NaCa2AgBr6 in No. 146
functional: DFT (r2SCAN)
mean atomic volume: 30 Å³ per atom

ZnGeSb in No. 164
functional: hybrid DFT (HSE06)
mean atomic volume: 27 Å³ per atom